Simulation summary

At the WC level, V3Ag in Pm-3n shows a magnetic moment of 0.24 μ_B/atom. At the r2SCAN level, PbSnSSe in R-3m (-2% biaxial strain in the (0001) plane) shows an a-axis length of 4.155 Å, a lattice parameter c of 42.39 Å, a crystallographic density D_x of 6.869 g/cc, an average distance from each atom to its closest neighbor of 2.952 Å, a shortest center-to-vertex distance in the Sn coordination polyhedron of 2.905 Å and a longest Sn bond length in the first coordination shell of 2.982 Å. According to PET-MAD-S 1.6+D3(BJ) (machine-learned potential), rhombohedral As₂STe₂ in R-3m, #166 (external pressure of 1 GPa) has an atomic volume of 25.0 A^3/atom. According to rVV10, rhombohedral ClH₆IO₂ in R3m, #160 ((0001) in-plane biaxial strain of -3%) (remark: without LO-TO splitting) has a highest-frequency Γ mode without LO–TO splitting of 2909 1/cm. At the r2SCAN-L level, trigonal Br₆CdRbY in P312, #149 shows an atomic volume of 37.0 A^3/atom. At the r2SCAN level, monoclinic Al₂In₂O₈Sn in C2/m, #12 shows a calculated band-gap energy of 3.10 eV. According to HSE06, orthorhombic AuLaTe₂ in Pnnm, #58 has a formation energy of -1.15 eV atom⁻¹. At the PET-OMat-S (machine-learned potential) level, tetragonal CdHgMgSe₄Zn in I-4, #82 shows a bulk elastic modulus of 46 GPa. According to PET-OMat-S (machine-learned potential), orthorhombic B₃P₂Sb in Imm2, #44 has an atomic volume of 13.6 A^3/atom. According to r2SCAN, tetragonal Al₂InP₃ in I-4m2, #119 (external pressure of 4 GPa) has a lowest zone-centre optic mode frequency (negative when imaginary) of 87.28 1/cm, a Tr(κ_L)/3 at 300 K of 35.74 W m⁻¹ K⁻¹, a κ_L perpendicular to c at 300 K of 42.05 W m⁻¹ K⁻¹ and an average κ_L at 300 K (isotopically pure) of 35.83 W m⁻¹ K⁻¹. At the PET-OMat-S (machine-learned potential) level, rhombohedral Ga₅P₃Sb₂ in R3m, #160 shows an arithmetic mean of the Voigt and Reuss shear moduli of 34.92 GPa, an isotropic Young's modulus in the Voigt–Reuss–Hill (VRH) scheme of 87.14 GPa, an elastic stiffness c11 of 106.3 GPa, an elastic stiffness c12 of 32.71 GPa, an elastic stiffness c13 of 29.28 GPa and an elastic stiffness c33 of 123.5 GPa. At the HSE12s level, L12 Ni3Ge in Pm-3m (remark: without LO-TO splitting) shows a highest-frequency Γ mode without LO–TO splitting of 299 1/cm.